Calculated properties

MgZnSe2 (P-4m2), Ta on Zn's site, an ordered alloy / DD-RSH-CAM / nearest-neighbour Ta–Se distance, charge state +3 2.41 Å / magnitude of the Ta displacement from its lattice site for defect charge +3 0.01 Å / nearest-neighbour Ta–Se distance, charge state +2 2.45 Å / magnitude of the Ta displacement from its lattice site for defect charge +2 0.01 Å / nearest-neighbour Ta–Se distance, charge state +1 2.53 Å / magnitude of the Ta displacement from its lattice site for defect charge +1 0.00 Å